We ran AM05 on InBiS₃ (P2₁/m) (remark: doubtful: it includes the strain energy of another functional's geometry) and found that its formation energy is -0.46 eV/atom.
We ran r2SCAN+rVV10 on TaBiSn₂O₆ (Pmm2) and found that its formation energy is -1.82 eV/atom.
We ran PW91 on CrWHfN3 (P3m1) (remark: not the ground state; doubtful: it includes the strain energy of another functional's geometry) and found that its formation energy is -0.65 eV/atom.
We ran PBE+U on Ba2YFe4O8 (Cmmm) and found that its formation energy is -2.33 eV/atom.
We ran SevenNet-l3i5 (machine-learned potential) on CuF (F-43m) and found that its formation energy is -0.82 eV/atom.
When Cu₂Mn (Pnma) is calculated with SevenNet-0 (machine-learned potential) (remark: doubtful: it relaxed to a cell whose proportions differ from the given one's by over 8%), the formation energy is 0.16 eV/atom.
When GeBi2Se2Te2 (Imm2) is calculated with PET-OMAD-S (machine-learned potential), the formation energy is -0.14 eV/atom.
We ran GGA-PBE on Co₁₇Nd₂B₃ (R3̄m) and found that its formation energy is -0.03 eV/atom.
When LiAlS2 (R3m) is calculated with GGA-PBE, the formation energy is -1.15 eV/atom.
When Zn₂Mn₆BN (P4/mmm) is calculated with MACE-MPA-0 (machine-learned potential), the formation energy is -0.15 eV/atom.
We ran DFT-LDA on a two-dimensional (2D) nanosheet of SnSeTe (remark: doubtful: it includes the strain energy of another functional's geometry) and found that its formation energy is -0.12 eV/atom.
We ran GGA-PBE on GaAlO3 (Pm-3m) and found that its formation energy is -1.56 eV/atom.
We ran rev-vdW-DF2 on Al₃TiRu₂ (Pmmm) (remark: doubtful: it includes the strain energy of another functional's geometry) and found that its formation energy is -0.51 eV/atom.
We ran MACE-MPA-0 (machine-learned potential) on BiSbS₃ (C2/m) (remark: doubtful: it includes the strain energy of another functional's geometry) and found that its formation energy is -0.21 eV/atom.
We ran rev-vdW-DF2 on CdGeSb₂Te₅ (P3m1) and found that its formation energy is -0.16 eV/atom.
When InScLi₂O₄ (I4̄m2) is calculated with SevenNet-l3i5 (machine-learned potential), the formation energy is -2.34 eV/atom.